Computed values

Compound  Symmetry  System  experiment  Functional  Band gap calculated with the PBEsol functional [eV]
Ta11W3Pt2Se2  P4mm  compare: mixture  -  GGA-PBEsol  0.00
triclinic Li$_{2}$CuRe$_{3}$O$_{12}$  P$\bar{1}$, no. 2  compare: mixture  -  GGA-PBEsol  2.00
rhombohedral sodium hexafluoroantimonate(V)  R$\bar{3}$, no. 148  compare: elements  -  GGA-PBEsol  5.21
NaCu3O4  Pm-3n  compare: mixture  -  GGA-PBEsol  0.00
monoclinic strontium metaphosphate  C2, no. 5  compare: structure  SrP2O6 (amorphous): optical gap 6.8 eV (metaphosphate glass, thin sample, edge at 180 nm, VUV transmission edge)  GGA-PBEsol  5.38
orthorhombic UVB$_{4}$  Cmmm, no. 65  compare: structure  -  GGA-PBEsol  0.00
spinel calcium ferrite  -  compare: mixture  CaFe2O4 (Pnma): band gap 1.9 eV (p-type)  GGA-PBEsol  0.00
Rb2HfZr3O9  R3m  compare: mixture  -  GGA-PBEsol  3.46
monoclinic LiOH·H$_{2}$O  P2, no. 3  compare: structure  -  GGA-PBEsol  4.81
LiOsWO6  P321  compare: mixture  -  GGA-PBEsol  0.00